Task: estimate the MACE-MPA-0 (machine-learned potential) result for ordered K1.25Li0.75O (space group P-43m) (remark: doubtful: the cell and its end members may not have kept one structure).
Answer: alloy formation enthalpy from the Fm-3m parent compounds Li2O and K2O 298.6 meV per atom